Simulation summary

formula, symmetry, case, theory, remark, result, observed
Mo2BGa, P63/mmc, -, DFT (PBEsol), -, V/N 13 Å³/atom, -
orthorhombic Sc3As2S, Immm, 10 GPa, DFT (LDA), -, calculated energy band gap 0.0 eV, -
trigonal Cd3ZnS2Te2, P3m1, 6 GPa, DFT (r2SCAN), -, V/N 26 Å³/atom, -
MgNi5, Cmmm, -, DFT (PBEsol), -, lowest ω_opt(Γ) (< 0 if imaginary) 165.2 1/cm, -
hexagonal SiC, P-6m2, "ε_[11-20] = -1%, uniaxial", vdW-DF3-opt1, -, calculated E_g^dir 1.835 eV, "unstrained SiC (cubic, F-43m): smallest direct gap = 6.0 eV (300 K)"
monoclinic TaNbPt2, C2/m, -, hybrid DFT (HSE06), -, V/N 16 Å³/atom, -
monoclinic ZrSn2S4Se2, Cm, (010)-plane biaxial strain: +1.5%, r²SCAN50, -, calculated energy band gap 3.3 eV, -
tetragonal Hg2GeTe4, I-4, -, rev-vdW-DF2, -, V/N 34 Å³/atom, -
full-Heusler TiFe2Sn, -, -, rSCAN, "doubtful: the run may have ended in a false, metastable or unconverged electronic or spin state", ΔE_f -0.1 eV per atom, -
monoclinic LaY3Rh4, Cm, -, DFT (r2SCAN), -, density of states within about 0.4 eV of the Fermi energy 0.406 states/eV per atom; frequency of the highest optical mode at Γ in the computed cell 165.3 1/cm; excess enthalpy over a mechanical mixture of Cmcm LaRh and Cmcm YRh 8.131 meV/atom, -
L12 TiIr3, Pm-3m, -, DFT (LDA), -, density of states within about 0.2 eV of the Fermi energy 0.650 states/eV per atom; mean Fermi speed 5.073 10⁵ m/s, -
orthorhombic Y3Cu2, Cmmm, -, DFT (r2SCAN), -, V/N 24 Å³/atom, -